Computed values

We ran HSE06 on NaTl4Cl5 [C2/m] and found that its calculated VBM–CBM gap is 3.29 eV.

When AlSe [P-6m2] is calculated with HSE06, the calculated direct band gap is 2.94 eV and the bandgap calculated with spin–orbit coupling (SOC) is 1.88 eV.

When Ti₃GaCN [P3̄m1] is calculated with r²SCAN, the unscreened intraband plasma energy is 2.61 eV, the minimum unscreened ħω_p over polarizations is 1.45 eV, the ħω of the lowest plasmon is 16.29 eV, the solar absorptance of an opaque sample is 44 %, the visible transmittance T_vis at a film thickness of 10 nm is 22 % and the hyperbolic window width is 0.00 eV.

When La4PtSe2S [P2/m] is calculated with r²SCAN+rVV10 (remark: metallic, and in good metals electrons carry most of the heat), the B/G ratio is 2.23, the vl is 4.05 km s⁻¹, the speed of sound (transverse waves) is 2.15 km s⁻¹, the vm is 2.40 km s⁻¹, the Debye temperature is 236 K and the κ_min is 0.51 W/(m·K).

We ran r²SCAN+rVV10 on Cs₆Po₂Se [Immm] and found that its calculated direct band gap is 1.87 eV and its bandgap calculated with spin–orbit coupling (SOC) is 1.36 eV.

We ran r²SCAN on RuRhPt [Pmmn] and found that its ε″ (interband, 3 eV) is 18 and its ε″ (interband, 5 eV) is 4.2.

We ran r²SCAN on ScIr₂Al [P4/mmm] and found that its real dielectric function ε1(633 nm) is 6.1 and its imaginary relative permittivity (2nk) at 633 nm is 23.

When MgFeSn₂ [Cmcm] is calculated with r²SCAN, the B0 is 63 GPa.

When Ca2MgIr2In3 [Cm] is calculated with r²SCAN, the E_f is -0.52 eV atom⁻¹.

When Cu₃MnCr₈Se₁₆ [R3m] is calculated with r²SCAN, the modulus of rigidity is 28.4 GPa, the modulus of elasticity in tension is 76.0 GPa, the Poisson's ratio ν is 0.34, the crystallographic density Dx is 5.61 g cm⁻³, the hydrostatic bulk modulus is 78.1 GPa and the universal anisotropy index (5G_V/GR + KV/KR − 6) is 0.02.

When Nd₄MnOSe₆ [P6₃mc] is calculated with r²SCAN, the B/G ratio is 2.38, the vl is 4.12 km s⁻¹, the speed of sound (transverse waves) is 2.14 km s⁻¹, the vm is 2.40 km s⁻¹, the Debye temperature is 248 K and the κ_min is 0.57 W/(m·K).

We ran r²SCAN+rVV10 on Ba4As [Cm] and found that its E_f is -0.64 eV atom⁻¹.

When C₂H₅Cl [P2₁/c] is calculated with r²SCAN+rVV10, the ΔE(VB1–VB2) is 0.00 eV.

When PuP₂S₆ [P4₂/m] is calculated with r²SCAN+rVV10, the elastic stiffness C16 is -1.5 GPa.

We ran r²SCAN on SiO₂ [Imma] and found that its non-SOC r2SCAN band gap is 6.19 eV. In experiments on SiO2 (phase not stated), the band gap is 9.0 eV (300 K).

When BaSrEuBiO₆ [P1̄] is calculated with r²SCAN, the volume is 15.8 Å^3/atom.

When Pt₆GaSn [P4/mmm] is calculated with r²SCAN, the CIELAB lightness L* is 84, the redness (a*) is -1, the b* value is 1 and the chroma (C*ab) is 1.

We ran r²SCAN shifted to the HSE06 gap on Cs₄Zn₂PbSn [Amm2] and found that its RI (long-wavelength limit) is 3.18, its electronic dielectric constant is 10.1, its n at 589 nm is 3.29, its long-wavelength birefringence is 0.749, its Δn at 589 nm is 1.039 and its photon energy hν at the 1 per micron onset of direct absorption is 0.99 eV.

We ran r²SCAN on Sr₈Cu₃In₄N₅ [Immm] and found that its reflectivity at 450 nm is 44 %, its reflectivity at 550 nm is 43 %, its reflectivity at 633 nm is 44 % and its reflectivity at 650 nm is 44 %.

When Ca2Pd4CuGa3 [P-4m2] is calculated with r²SCAN, the reflectivity at 450 nm is 53 %, the reflectivity at 550 nm is 65 %, the reflectivity at 633 nm is 69 % and the reflectivity at 650 nm is 70 %.

When ErNiGe₂ [Immm] is calculated with r²SCAN, the mean interband ε″ (800–2500 nm) is 25.

When the 121Sb Mössbauer parameters of FeCo₃Sb₁₂ [R3̄] is calculated with r²SCAN, the mean IS (vs. InSb) is -0.64 mm/s.

We ran r²SCAN+rVV10 on C₄H₆N₂O₃ [P2₁2₁2₁] and found that its E_f is -0.29 eV atom⁻¹.

When Ni₃RuSi₂ [Pmc2₁] is calculated with r²SCAN, the mean interband ε″ (800–2500 nm) is 39.

When Li₃GdI₂Br₄ [C2] is calculated with r²SCAN+rVV10 shifted to the HSE06 gap, the principal refractive index at 589 nm (axis inclined 51° to c) is 1.88, the refractive index for 589 nm light polarised parallel to the b-axis is 1.90 and the 589 nm refractive index along an indicatrix axis inclined at 33° to a is 1.93.

We ran r²SCAN on Pd₁₂SnBi₃ [P4/mmm] and found that its real dielectric function ε1(633 nm) is -8.1 and its imaginary relative permittivity (2nk) at 633 nm is 36.

When W3Mo5 [Cmmm] is calculated with r²SCAN, the unscreened intraband plasma energy is 7.39 eV, the minimum unscreened ħω_p over polarizations is 7.31 eV, the ħω of the lowest plasmon is 15.61 eV, the solar absorptance of an opaque sample is 35 %, the visible transmittance T_vis at a film thickness of 10 nm is 16 % and the hyperbolic window width is 0.00 eV.

When hexagonal beta-CuSCN is calculated with r²SCAN with spin–orbit coupling, the spin splitting of the valence band is 0.00 meV and the conduction-band spin splitting is 0.00 meV.

We ran r²SCAN on double perovskite Na₂LiAlH₆ and found that its highest nuclear quadrupole resonance frequency of hydrogen is 0.039 MHz.

We ran HSE06 on Ca₄MgNi₃Si₈O₂₄ [C2] and found that its maximum magnitude of the atomic-sphere moment μ(Ni) is 1.74 μB.

We ran r²SCAN on Fe2CoSn3 [Cmmm] and found that its volume-normalized absorption cross section of a small nanosphere in water (400–700 nm) is 20 μm²/μm³ and its volume-normalized absorption cross section of a small nanosphere in water (700–1350 nm) is 5.2 μm²/μm³.

We ran r²SCAN+rVV10 on C₁₂H₁₉Cl₃O₃Si₂ [P1̄] and found that its E_above_hull is 258 meV atom⁻¹, its E_coh per atom is 4.45 eV atom⁻¹ and its crystallographic density Dx is 1.53 g cm⁻³.